Formula & Space group & Method & Interband imaginary permittivity ε″ at 3 eV & Interband imaginary permittivity ε″ at 5 eV \\
\hline
tetragonal YMg3Ag4 & P4/mmm & r2SCAN & 6.0 & 5.9 \\